Calculated properties

Task: estimate the DFT-LDA result for polar orthorhombic ZrO2 with Ce substituting for 6.25% of the cations ((001) film at +1% biaxial strain, one quasi-random Zr30Ce2O64 cell) (remark: not checked against measurements).
Answer: lattice constant a 5.281 Å, lattice constant b 5.094 Å and lattice constant c 5.023 Å

Task: estimate the r2SCAN meta-GGA result for vacancy-compensated Ba-doped Pca2₁ HfO2, Ba on 3.12% of cation sites and vacancies on 1.56% of O sites ((111) film at +2% biaxial strain, one quasi-random Hf31BaO63 cell, uniform polarization reversal through the tetragonal structure) (remark: the same calculation in r2SCAN+rVV10 missed its lab check; the tetragonal structure is no minimum here, so the path may pass by others; real films switch at far lower fields).
Answer: intrinsic coercive field from the path's steepest slope (forward) 13.9 MV/cm and intrinsic coercive field from the path's steepest slope (backward) 6.0 MV/cm

Task: estimate the HSE06 on r2SCAN geometries result for a Ga atom (bonded to 4 O; 3.33 Å from the defect) at an O vacancy (charge 0; the missing O was bonded to 2 Ga and 1 Zn; nearest metals Zn at 1.6 Å, Ga at 1.6 Å, Ga at 1.6 Å, Ga at 3.1 Å and Ga at 3.3 Å) in amorphous oxide with a metal composition of In:Ga:Zn = 1:2:1 (remark: such values missed their lab check; a learned potential made the glass).
Answer: quadrupole coupling C_Q of ⁷¹Ga -8.3 MHz

Q: What does scalar-relativistic r2SCAN give for an isolated pair of neutral Ni and Cd atoms (lowest electronic state found)?
A: The energy of the next electron configuration found above the lowest (2 Å apart) is 0.20 eV, the energy of the next electron configuration found above the lowest (2.2 Å apart) is 0.20 eV and the energy of the next electron configuration found above the lowest (2.4 Å apart) is 0.17 eV.

Task: estimate the r2SCAN+rVV10 result for cation-deficient wurtzite AlN with 6.25% of cation sites vacant to compensate Hf on 18.8% of cation sites (stress-free, one quasi-random Al36Hf9N48 cell) (remark: this method missed its lab check).
Answer: electromechanical coupling kt² 20.9 %

Q: What does HSE06 on r2SCAN geometries give for an O atom (bonded to 2 In and 1 Zn; 3.07 Å from the defect) at an O vacancy (charge 0; the missing O was bonded to 1 In and 3 Zn; nearest metals In at 1.7 Å, Zn at 2.0 Å, Zn at 2.3 Å, Zn at 2.5 Å and Zn at 3.4 Å) in amorphous oxide with a metal composition of In:Ga:Zn = 3:1:2 (remark: such values missed their lab check; a learned potential made the glass; it may ionize in a larger cell)?
A: The quadrupole coupling C_Q of ¹⁷O is 5.53 MHz.

Task: estimate the HSE06-D3//r2SCAN+rVV10 result for pyrrole adsorbed on hydroxylated monoclinic ZrO2(-111), with 4.5 bridging OH per nm² (coverage 0.75 per nm², intact) (remark: not checked against measurements).
Answer: adsorption energy (negative if bound) -1.08 eV

Q: What does ωB97M-V//ωB97X-D3(BJ) give for the gas-phase dissociative electron attachment e⁻ + PO2I → POI⁻ + O (remark: not checked against measurements)?
A: The thermochemical threshold energy at 0 K is 3.24 eV.